DFT results

Crystal & Space group & Case & Functional & Remark & Result \\
\hline
amorphous InGaZnO4 with a low mass density of 4.75 g cm⁻³ & - & O atom (bonded to 1 In and 2 Zn; 2.92 Å from the defect) at an O vacancy (charge 0; the missing O was bonded to 2 Ga and 1 Zn; nearest metals Zn at 1.3 Å, Ga at 1.6 Å, Ga at 1.7 Å, Ga at 3.5 Å and In at 3.8 Å) & LAK on r²SCAN geometries & such values missed their lab check; a learned potential made the glass & electric quadrupole coupling constant C_Q of the O-17 nucleus 4.45 MHz \\
monoclinic zirconium dioxide & - & oxygen–zirconium divacancy (V_O–V_Zr), charge -1, spin 1/2, on the O site with 3 Zr at a mean 2.09 Å, about C1 symmetry, nucleus: Zr with 7 O at 2.05 to 2.27 Å, 4.63 Å from the atom with the most spin & PBEsol on HSE06 geometries & this charge is never the stable one; the isotropic part is numerically unsure by about 3 MHz; the isotropic part lacks core polarization & isotropic hyperfine parameter a for zirconium-91 -1.67 MHz \\
reaction Ru(PhEt)(chd)* → Ru(cyclo[C(CHCH3)CHCHCHCHCH])(chd)* + H* on Ru(0001) precovered with 0.6 PhEt per nm² & - & 1.59 nm² cell, PhEt: ethylbenzene, chd: 1,3-cyclohexadiene & harmonic transition-state theory on rev-vdW-DF2 & this method missed its lab check on clean surfaces' barriers; any barrier to entering the layer is left out; may be too fast, as any rise to the separated fragments isn't counted & log10(reaction probability per collision from the gas) at 300 °C, site blocking by the layer ignored 0.0 \\
rutile stannic oxide & P4_2/mnm & Fe on the Sn site, charge -1, spin 5/2, about D2h symmetry, nucleus: Sn with 6 O at 2.06 to 2.07 Å, 5.86 Å from the atom with the most spin, mean of 4 alike & HSE06 hybrid DFT & the isotropic part lacks core polarization & isotropic component of the tin-119 hyperfine tensor 0.70 MHz; ¹¹⁹Sn dipolar hyperfine coupling T (A∥ = a_iso + 2T) -0.14 MHz \\
reactant complex of the gas-phase reaction Hf(CH3O)3Cp + HOSiH2OSiH2OH → Hf(OSiH2OSiH2OH)(CH3O)3 + CpH & - & singlet; path: direct proton transfer from the second OH; second reactant: a molecular model of a pair of neighbouring silanols; surface modeled: silica & r²SCAN-D4//ωB97X-D3(BJ) & not checked against measurements & enthalpy relative to the separated reactants at 298 K -70.0 kJ/mol \\
NH3 adsorbed on bare Ag(111) & - & coverage 0.87 per nm², intact & r²SCAN+rVV10 & - & closest bonding distance of adsorbate N to surface Ag 2.38 Å; largest Δd(N-H) on adsorption 0.001 Å \\
one Ru atom on free-standing graphene with a single C vacancy, at 2% biaxial tension & - & - & rev-vdW-DF2 on r²SCAN+rVV10 geometries & the same calculation in r2SCAN+rVV10 missed its lab check & E_bind at the most favourable binding site, free-atom reference, positive when bound 9.55 eV; E_TS − E_free atom for penetration through the sheet -6.21 eV; most favourable site energy, adatom on the perfect sheet taken as zero -7.48 eV; energy difference between the penetration transition state and an adatom on the pristine sheet, positive if the transition state is higher -4.15 eV \\
chlorine adatom on AlN(10-10) functionalized with one OH group at each top-layer aluminum and one hydrogen atom at each top-layer nitrogen & - & at an adsorbate coverage of 1.08 per square nanometre & ωB97M-V//r²SCAN+rVV10 & not checked against measurements; the surface is metastable, as it has a lower form & adsorption energy E_ads (negative = exothermic) -0.52 eV; adsorption energy E_ads, with ½ E(Cl2) as the adsorbate reference 0.73 eV \\